At the DFT (PBE) level, HgF2 (space group P6_3/mmc) shows a formation energy of -1.25 eV per atom. In experiments on HgF2 (Fm-3m), the formation enthalpy is -400 kJ/mol (298 K).